Computed values

## Ca₂Ga₃Si in Cm
r²SCAN results
ρλ product along the least favorable axis: 24.9 ×10⁻¹⁶ Ω m²

## Sr₃Au₃In₈ in C2/m
r²SCAN results
ρλ product along the least favorable axis: 32.5 ×10⁻¹⁶ Ω m²

## Ba2Cu4BiSb3 in P-4m2
r²SCAN results
ρλ product along the least favorable axis: 62.3 ×10⁻¹⁶ Ω m²

## Eu2CoAl4Ge2 in I4/mmm
r²SCAN results
ρλ product along the least favorable axis: 196 ×10⁻¹⁶ Ω m²

## Zr₂Rh in Cmcm
r²SCAN results
ρλ product along the least favorable axis: 28.5 ×10⁻¹⁶ Ω m²
current spin polarisation P: -2 %

## Ta₃Nb₂V in C2/m
r²SCAN results
ρλ product along the least favorable axis: 15.9 ×10⁻¹⁶ Ω m²

## LaMgIn₅ in P4/mmm
r²SCAN results
ρλ product along the least favorable axis: 19.4 ×10⁻¹⁶ Ω m²

## Sr₅In₄Sn in P4/mmm
r²SCAN results
ρλ product along the least favorable axis: 26.2 ×10⁻¹⁶ Ω m²

## PuNi₄ in C2/m
r²SCAN results
ρλ product along the least favorable axis: 25.4 ×10⁻¹⁶ Ω m²
current spin polarisation P: -50 %

## SrAl2Ge2 in I4/mmm
r²SCAN results
ρλ product along the least favorable axis: 55.2 ×10⁻¹⁶ Ω m²

## Sc₃FeGa₃Ge₂ in P6̄2m
r²SCAN results
ρλ product along the least favorable axis: 105 ×10⁻¹⁶ Ω m²

## TaVGe in P6̄2m
r²SCAN results
ρλ product along the least favorable axis: 52.2 ×10⁻¹⁶ Ω m²
current spin polarisation P: -27 %